Simulation summary

Hf-doped wurtzite AlN with Hf on 12.5% of cation sites and charge-compensating vacancies on 4.17% of cation sites (fully relaxed, single Al40Hf6N48 SQS, single domain) was studied in r2SCAN+rVV10, where its e33^clamped-ion equals -0.40 C m⁻², its ionic contribution to the piezoelectric coefficient e33 equals 2.82 C m⁻² and its clamped-ion elastic modulus C33 equals 429 GPa.

Within r2SCAN+rVV10, Pca2_1 Hf0.5Zr0.5O2:V with 12.5% V and 3.12% charge-compensating vacancies, both on the cation sublattice (no applied stress, random alloy modelled by one Zr14Hf13V4O64 SQS, single-domain, axis convention: 1 the longest axis, 3 parallel to P on the fluorite-referenced branch) is found to have an e33^clamped-ion of 0.50 C m⁻², an ionic contribution to the piezoelectric coefficient e33 of -3.15 C m⁻² and a clamped-ion elastic modulus C33 of 431 GPa.